First-principles data

When a two-dimensional crystal of ordered In0.5Ga0.5Se [R3m, No. 160] (2 ML) is calculated with PBE+D3(BJ) (remark: doubtful), the ionization potential is 5.74 eV.
When the (010) Ag2S surface [Cmcm, No. 63] (14.8 Å thick layer) is calculated with HSE06@PBE, the ionization potential is 6.29 eV.
We ran DFT (PBE) on the (100) ordered InP0.8As0.2 surface [I-4m2, No. 119] (8.5 Å thick layer) and found that its ionization potential is 5.12 eV.
We ran PBE0@PBE on the (010) InGaAl2N4 surface [Cm, No. 8] (4.9 Å thick layer) and found that its ionization potential is 6.52 eV.
We ran DFT-LDA on a sheet of α-PtO2 [P-3m1] (2 layers) and found that its ionization potential is 7.41 eV.
When the (0001) beta-Si3N4 surface (4.4 Å thick layer) is calculated with DFT (PBEsol), the ionization potential is 5.89 eV.
When the (11-20) Ga2AlAsSb2 surface [P3m1, No. 156] (6.5 Å thick layer) is calculated with vdW-DF-cx, the ionization potential is 4.95 eV.
When a two-dimensional crystal of ordered Sn0.5Ge0.5Se [P21/m, No. 11] (3 ML) is calculated with SCAN (remark: doubtful), the ionization potential is 4.43 eV.
When a sheet of MoO3-II [P21/m] (1 layer) is calculated with vdW-DF-C09, the ionization potential is 8.20 eV. When MoO3 (Pnma) is measured, the ionisation energy is 9.5 eV.
When the (0001) surface of hexagonal LaCl3 [P63/m] (6.6 Å film) is calculated with PW91, the ionization potential is 6.91 eV.
When a two-dimensional crystal of W3SeS5 is calculated with r2SCAN meta-GGA (remark: doubtful), the ionization potential is 5.62 eV.
When the (001) HfOS surface [P213, No. 198] (5.6 Å thick layer) is calculated with DFT (PBEsol), the ionization potential is 5.74 eV.
We ran DFT (PBEsol) on a sheet of Sb3AsP3I3 (remark: doubtful) and found that its ionization potential is 5.19 eV.
When the (11-20) ordered Cd0.2Zn0.8Se surface [R3m, No. 160] (8.1 Å thick layer) is calculated with DFT (PBEsol), the ionization potential is 5.71 eV.
When a two-dimensional crystal of P-AuBr (2 ML) is calculated with PBE0@PBE, the ionization potential is 6.17 eV.
When the (110) ZnSnSb2 surface [I-42d, No. 122] (8.9 Å thick layer) is calculated with r2SCAN meta-GGA, the ionization potential is 4.71 eV.
We ran PW91 on the (11-20) ordered HgS0.5Se0.5 surface [P3m1, No. 156] (6.4 Å thick layer) and found that its ionization potential is 5.59 eV.
When the (001) surface of low cristobalite (SiO2) (7.0 Å thick layer) is calculated with DFT-LDA, the ionization potential is 8.33 eV. Experimentally, SiO2 (amorphous) has an ionisation energy of 9.4 eV.
When the (100) Cd2HgTe3 surface [I-4m2, No. 119] (7.1 Å thick layer) is calculated with HSE06@PBE, the ionization potential is 5.59 eV.
When the (11-20) BeMgO2 surface [P3m1, No. 156] (4.5 Å thick layer) is calculated with HSE06@PBE, the ionization potential is 6.84 eV.
We ran DFT (PBE) on the (010) NaBiS2 surface [Fdd2, No. 43] (8.7 Å thick layer) and found that its ionization potential is 4.83 eV.
When the (10-10) 6H-ZnS surface (10.9 Å thick layer) is calculated with DFT-LDA, the ionization potential is 5.07 eV. In the lab, ZnS (phase not stated) shows an ionisation energy of 7.5 eV.
When a sheet of GaSe is calculated with DFT-LDA, the ionization potential is 5.84 eV.
We ran DFT-LDA on the (010) surface of SnGeSiN4 [P21/m] (6.2 Å film) and found that its ionization potential is 6.16 eV.